According to r²SCAN, tetragonal PdZnIn4(1 0 1) (P4/mmm, No. 123) (11.1 Å film) has an average DOS within approximately ±0.2 eV of the Fermi level of 0.415 states/eV per atom.